| Formula | Symmetry | System | Method | Remark | ²⁷Al quadrupolar coupling constant [MHz] | Site spin magnetisation (Voronoi-cell integration) [electrons] |
|---|---|---|---|---|---|---|
| alpha-Al2O3 | - | complex formed by a germanium substitutional on aluminum and an aluminum vacancy (Ge_{Al}–V_{Al}), charge 0, spin 1, about C1 symmetry, nucleus: Al with 6 O at 1.82 to 2.00 Å, 1.93 Å from the atom with the most spin | DD-PBE0 on HSE06 geometries | the ground state is unsure | 3.39 | -0.007 |
| wurtzite AlN | P63mc | vacancy of Al, charge -2, spin 1/2, about Cs symmetry, nucleus: Al with 4 N at 1.80 to 1.93 Å, 4.98 Å from the atom with the most spin, mean of 2 alike | r2SCAN on HSE06 geometries | - | -9.47 | 0.001 |